Computed values

We ran r²SCAN+rVV10//rev-vdW-DF2 on the reaction N2O* → NO* + N* on Ru(0001) precovered with 1.9 (Cp) per nm² (1.59 nm² cell) (remark: the same calculation in rev-vdW-DF2 missed its lab check on clean surfaces' barriers; the clean surface's value is doubtful; the clean surface's cell may differ in width) and found that its change in apparent activation energy relative to the clean surface, both measured from the gas phase is -0.17 eV.
When the reaction SiO* → O* + Si* on Si-terminated Mo3Si(110) precovered with 11.8 O per nm² (1.35 nm² cell) is calculated with optB88-vdW//rev-vdW-DF2 (remark: the same calculation in rev-vdW-DF2 missed its lab check on clean surfaces' barriers; the layer has a lower arrangement that the search missed; the barrier may be too high, as the path starts above the reactants' lowest state; the saddle has no imaginary mode on a rigid slab; the surface itself rearranges; the layer rearranges into a higher form than its reference, and a lower one may exist), the change in apparent activation energy relative to the clean surface, both measured from the gas phase is 1.05 eV.